Computed values

According to r2SCAN on HSE06 geometries, S on Si's site next to S on Si's site in diamond cubic Si (space group Fd-3m) (charge +1, spin 1/2, about D3d symmetry, nucleus: Si with 4 Si at 2.35 to 2.36 Å, 3.86 Å from the atom with the most spin, mean of 6 alike) (remark: probably depends on the cell's size; sensitive to the k-mesh) has a local spin population from Voronoi analysis of 0.006 electrons.
At the r2SCAN on HSE06 geometries level, the Nb_Hf–Zr_Hf pair in monoclinic HfO2 (space group #14) (charge 0, spin 1/2, about C1 symmetry, nucleus: Hf with 7 O at 2.04 to 2.26 Å, 3.29 Å from the atom with the most spin) shows a local spin population from Voronoi analysis of 0.001 electrons.
According to PBEsol on HSE06 geometries, Co_Zr in monoclinic ZrO2 (space group #14) (charge 0, spin 5/2, about C1 symmetry, nucleus: Zr with 7 O at 2.05 to 2.26 Å, 3.8 Å from the atom with the most spin) has a local spin population from Voronoi analysis of 0.013 electrons.
At the PBEsol on HSE06 geometries level, the O_As–Si_Ga pair in ZB GaAs (charge +1, spin 1/2, about C1 symmetry, nucleus: Ga with 4 As at 2.45 to 2.47 Å, 4.09 Å from the atom with the most spin) (remark: this charge is never the stable one) shows a local spin population from Voronoi analysis of 0.020 electrons.
At the DFT-HSE06 level, Y_La in hexagonal La2O3 (space group #164) (charge +1, spin 1/2, about C1 symmetry, nucleus: La with 7 O at 2.32 to 2.80 Å, 2.8 Å from the atom with the most spin) shows a local spin population from Voronoi analysis of -0.004 electrons and an atomic d spin population ρd (PAW sphere) of -0.002 electrons.
According to r2SCAN on HSE06 geometries, C on Al's site next to Mg on Al's site in alpha-Al2O3 (space group R-3c) (charge +2, spin 1, about C1 symmetry, nucleus: O with 4 Al at 1.86 to 2.03 Å, 2.5 Å from the atom with the most spin) has a local spin population from Voronoi analysis of 0.124 electrons.
At the DFT-HSE06 level, the F_O–N_O pair in sinoite (Si2N2O) (charge +1, spin 1/2, about Cs symmetry, nucleus: Si with 3 N at 1.68 Å and 1 F at 1.78 Å, 3.17 Å from the atom with the most spin, mean of 2 alike) shows a local spin population from Voronoi analysis of 0.000 electrons.
According to DFT-HSE06, Rh on Si's site in beta-Si3N4 (space group P63/m) (charge -2, spin 3/2, about Cs symmetry, nucleus: Rh with 4 N at 2.00 to 2.07 Å, part of the defect and with the most spin) has a local spin population from Voronoi analysis of 2.100 electrons, a spin-up minus spin-down s occupation in the atom's PAW sphere of 0.007 electrons, an atomic p spin population ρp (PAW sphere) of 0.067 electrons, an atomic d spin population ρd (PAW sphere) of 1.877 electrons and an atomic f spin population ρf (PAW sphere) of 0.001 electrons.
According to PBEsol on HSE06 geometries, F on O's site next to a vacancy of Si in ZrSiO4 (space group I41/amd) (charge 0, spin 1/2, about Cs symmetry, nucleus: F with 2 Zr at 2.04 to 2.24 Å, part of the defect, 2.65 Å from the atom with the most spin) has a local spin population from Voronoi analysis of 0.001 electrons.
According to DD-PBE0 on HSE06 geometries, antisite carbon on the silicon sublattice complexed with a vanadium dopant on a silicon site in 4H-SiC (4H polytype, charge 0, spin 1/2, on the quasi-cubic site of Si and the quasi-cubic site of Si, about C1 symmetry, nucleus: Si with 4 C at 1.86 to 1.89 Å, 3.13 Å from the atom with the most spin) has a local spin population from Voronoi analysis of 0.006 electrons.
According to DFT-HSE06, Rh_Hf in ordered Hf0.5Zr0.5O2 (space group #7) (polar orthorhombic phase, Hf and Zr in alternate (001) planes, charge -2, spin 1/2, about C1 symmetry, nucleus: Hf with 7 O at 2.07 to 2.24 Å, 3.55 Å from the atom with the most spin) has a local spin population from Voronoi analysis of 0.000 electrons.
According to DFT-HSE06, the Li_Al–Sc_Al pair in w-AlN (charge +1, spin 3/2, about Cs symmetry, nucleus: Sc with 4 N at 2.03 to 2.08 Å, part of the defect, 3.02 Å from the atom with the most spin) has a local spin population from Voronoi analysis of -0.001 electrons and an atomic p spin population ρp (PAW sphere) of 0.002 electrons.
According to DFT-HSE06, the Hf_Y–Zr_Y pair in C-type Y2O3 (charge +1, spin 1/2, on the Y site with 6 O at a mean 2.28 Å and the Y site with 6 O at a mean 2.28 Å, about C1 symmetry, nucleus: Y with 6 O at 2.23 to 2.44 Å, 3.82 Å from the atom with the most spin) has a local spin population from Voronoi analysis of 0.130 electrons, a spin-up minus spin-down s occupation in the atom's PAW sphere of 0.005 electrons, an atomic p spin population ρp (PAW sphere) of 0.019 electrons, an atomic d spin population ρd (PAW sphere) of 0.058 electrons and an atomic f spin population ρf (PAW sphere) of 0.004 electrons.
According to PBEsol on HSE06 geometries, Ta on Ga's site in beta-Ga2O3 (space group C2/m) (charge +1, spin 1/2, on the Ga site with 6 O at a mean 2.00 Å, about Cs symmetry, nucleus: Ta with 6 O at 1.97 to 2.14 Å, part of the defect and with the most spin) (remark: sensitive to the k-mesh) has a local spin population from Voronoi analysis of 0.465 electrons.
According to PBEsol on HSE06 geometries, Nb on Si's site in zinc-blende SiGe (space group F-43m) (an ordered alloy, charge -1, spin 1, about Td symmetry, nucleus: Si with 4 Ge at 2.40 Å, 6.79 Å from the atom with the most spin, mean of 12 alike, the higher in isotropic coupling's size of 2 such) has a local spin population from Voronoi analysis of 0.002 electrons.
According to DFT-HSE06, Sn_P in 3C-GaP (charge 0, spin 1/2, about C1 symmetry, nucleus: P with 4 Ga at 2.34 to 2.37 Å, 3.91 Å from the atom with the most spin) has a local spin population from Voronoi analysis of 0.058 electrons, a spin-up minus spin-down s occupation in the atom's PAW sphere of 0.003 electrons, an atomic p spin population ρp (PAW sphere) of 0.032 electrons and an atomic d spin population ρd (PAW sphere) of 0.002 electrons.